DFT results

When Si_i point defect near the SiO2-on-Si3N4 interface (6.6 Å into a-Si3N4 from interface 2, q = +4: 4 N neighbours, q = -2: 1 H + 2 N + 1 Si neighbours) is calculated with DFT (r2SCAN) (remark: one site in one model; a metastable level in HSE06; the glass itself may hold the carrier; includes a wider rearrangement of the stack; its rebonding leaves an atom further out short of a bond; the defect moves or rebonds away from this site; not converged with the cell's size; the same calculation in HSE06 missed its lab check), the defect level (+4/+3) above E_V of a-Si3N4 is 0.53 eV.